First-principles data

Li-doped m-HfO₂ (P21/c), 6.25 cat% Li, with 4.69% compensating O vacancies, stress-free, one quasi-random Hf30Li2O61 cell by DFT-PBEsol (remark: not checked against measurements) => mean electronic dielectric constant 4.75
substrate-free Hf₀.₅Zr₀.₅O₂ film 6 cation layers thick, cut parallel to the (001) plane of the antipolar Pbca crystal, indexed on a 10.0 × 5.2 × 5.1 Å cell, Hf and Zr in alternate planes, bare, doped with 2 Gd for Hf and 1 O vacancy per 53 Å² cell, dopants in the outermost cation layer by PBEsol on r2SCAN+rVV10 geometries (remark: not checked against measurements; includes a lasting rearrangement of the host) => energy of solution of bixbyite Gd₂O₃ with formation of monoclinic HfO₂ -0.395 eV per Gd, doping-induced shift of the dopant-side vacuum level relative to the far-side vacuum level -0.16 eV
Al₃Nb in I4/mmm, solute Bi atoms, rich limits set by the pure elements or spontaneous vacancies, ignoring other compounds by RPBE on r2SCAN geometries (remark: the same calculation in r2SCAN missed its lab check) => equilibrium activation energy for diffusion by the Al vacancy mechanism, relative to its most stable site (Nb-rich limit) 1.74 eV, activation energy for Al-vacancy-mediated diffusion at equilibrium under Al-rich conditions, referenced to the most stable site 2.29 eV
outward diffusion of B at the stepped Rh(211) surface, 1.4 B atoms/nm², from its most stable site up to 2.15 Å deep to that on the surface by r2SCAN+rVV10 on rescaled rev-vdW-DF2 geometries (remark: not checked against measurements; the slab may have a lower magnetic state) => overall energy barrier without zero-point correction 0.58 eV